When Cu<sub>2</sub>CdGeSe<sub>2</sub>S<sub>2</sub> in No. 42 is calculated with DFT (r2SCAN), the piezoelectric stress coefficient e<sub>33</sub> maximized over crystal orientation is 0.28 C/m², the maximum longitudinal piezoelectric strain coefficient is 3.3 pC/N, the maximum shear piezoelectric response d<sub>shear</sub> is 6.2 pC/N, the hydrostatic d coefficient magnitude is 1.5 pC/N, the longitudinal piezoelectric g constant maximised over direction is 29.6 mV m/N and the largest electromechanical coupling k_t² is 0.6 %. When ThNiSi in No. 109 is calculated with DFT (r2SCAN), the phonon energy at 50% accumulation of the 77 K electrical resistivity is 10 meV. We ran DFT (r2SCAN) on La3Bi5O12 in I-43m (remark: signs depend on the cell's orientation) and found that its piezoelectric stress constant (e<sub>14</sub>) is 0.03 C/m². We ran DFT (r2SCAN) on Cu<sub>2</sub>InGaS<sub>4</sub> in No. 82 (600 K) and found that its upper cut-off frequency enclosing 50% of the integrated spectral thermal conductivity κ(ω) is 38 1/cm and its upper cut-off frequency enclosing 90% of the integrated spectral thermal conductivity κ(ω) is 62 1/cm. When TlGaCl<sub>4</sub> in No. 62 is calculated with hybrid DFT (HSE06), the optical permittivity ε<sub>opt</sub> is 3.07, the index of refraction is 1.75, the optical birefringence is 0.052, the sub-gap reflectivity R is 0.074 and the electronic polarizability volume is 16.6 Å³ per formula unit. We ran DFT (r2SCAN) on Ti<sub>2</sub>Ga<sub>3</sub> in No. 83 and found that its vibrational Helmholtz free energy at 50 K is 35 meV atom⁻¹, its vibrational Helmholtz free energy at 100 K is 32 meV atom⁻¹, its vibrational Helmholtz free energy at 200 K is 17 meV atom⁻¹, its vibrational Helmholtz free energy at 298 K is -9 meV atom⁻¹, its vibrational Helmholtz free energy at 600 K is -132 meV atom⁻¹ and its vibrational Helmholtz free energy at 1000 K is -353 meV atom⁻¹. When AgCuIn<sub>2</sub>Te<sub>4</sub> in No. 82 (300 K) is calculated with r2SCAN+rVV10, the upper cut-off frequency enclosing 50% of the integrated spectral thermal conductivity κ(ω) is 22 1/cm and the upper cut-off frequency enclosing 90% of the integrated spectral thermal conductivity κ(ω) is 58 1/cm. When SrTi4(AsO4)6 in R-3 is calculated with hybrid DFT (HSE06), the optical permittivity ε<sub>opt</sub> is 3.45, the index of refraction is 1.86, the optical birefringence is 0.004, the sub-gap reflectivity R is 0.090 and the electronic polarizability volume is 52.8 Å³ per formula unit. We ran r2SCAN + SOC on holes in SnP2O7 in P-1 (remark: The holes are so heavy that they may hop rather than move in bands, which the calculation assumes) and found that its thermoelectric power at 900 K and a carrier density of 1e+18 cm⁻³ is 858 μV/K, its thermoelectric power at 900 K and a carrier density of 1e+19 cm⁻³ is 660 μV/K, its thermoelectric power at 900 K and a carrier density of 1e+20 cm⁻³ is 461 μV/K and its thermoelectric power at 900 K and a carrier density of 1e+21 cm⁻³ is 264 μV/K. When Tl<sub>3</sub>SbS<sub>4</sub> in No. 2 is calculated with r2SCAN + SOC, the undoped Seebeck coefficient at 900 K is -356 μV/K. When negative charge carriers (e⁻) in GaSbO<sub>4</sub> in No. 65 is calculated with r2SCAN + SOC, the highest power factor normalised by the relaxation time at room temperature is 2.0 ×10¹⁰ W/(m K² s), the highest power factor normalised by the relaxation time at 600 K is 5.7 ×10¹⁰ W/(m K² s) and the highest power factor normalised by the relaxation time at 900 K is 10 ×10¹⁰ W/(m K² s). We ran DFT (r2SCAN) on Be<sub>3</sub>P<sub>2</sub> in No. 137 and found that its one-dimensional rms displacement of Be atoms at 298 K is 0.095 angstrom and its one-dimensional rms displacement of P atoms at 298 K is 0.077 angstrom.